the reaction cyclo[C(CH2CH3)CHCH(O)CHCH]* → cyclo[C(CHCH3)CHCH(O)CHCH]* + H* on Ru(10-11)
functional: r2SCAN+rVV10//rev-vdW-DF2
remark: the same calculation in rev-vdW-DF2 missed its lab check
activation barrier relative to the adsorbed reactant: 0.01 eV

*AlHBr → *AlH + *Br on Al3Ta(110) (Al-terminated)
functional: RPBE//rev-vdW-DF2
activation barrier relative to the adsorbed reactant: 0.58 eV

Ta(NH2)(HI)I2* → Ta(NH2)I2* + HI* on TaN(10-11) (ε phase, N-term.)
functional: RPBE//rev-vdW-DF2
remark: the saddle is mainly another motion than the bond's breaking; further bonds break past the saddle
activation barrier relative to the adsorbed reactant: 0.11 eV

the reaction SiHCl3* → SiCl3* + H* on Co/Si-terminated CoSi(100) precovered with 7.7 O per nm², 1.17 nm² cell
functional: rev-vdW-DF2
remark: this method missed its lab check on clean surfaces' barriers; the surface itself rearranges; the layer rearranges into a lower form than its reference; an adsorbed state may be short-lived; it may split as it lands; the layer has a lower arrangement that the search missed; counts from the reactant's rearranged layer; the barrier may be too low, as DFT didn't follow the whole path
activation barrier relative to the adsorbed reactant: 0.26 eV